DFT results

DFT (PBEsol) run on In2 N4 Sc1 Y1 (No. 6), +3% biaxial strain parallel to (001), zero out-of-plane strain finished: hole eff. mass (directional harmonic avg.) = 0.670 m_0, strain energy per atom = 29.28 meV per atom, average of the two in-plane principal stresses (tension taken as positive) = 11.78 GPa
DFT (r2SCAN) run on Ga3 O6 Sc1 (No. 155) (remark: doubtful) finished: hole eff. mass (directional harmonic avg.) = 1.858 m_0
DFT (PBE) run on Ge1 N8 Si3 Sn2 (No. 6), -3% (010) biaxial strain (remark: doubtful) finished: hole eff. mass (directional harmonic avg.) = 2.260 m_0, strain energy per atom = 24.21 meV per atom
DFT (r2SCAN) run on Al1 La2 O6 Y1 (No. 123) (remark: doubtful) finished: hole eff. mass (directional harmonic avg.) = 0.690 m_0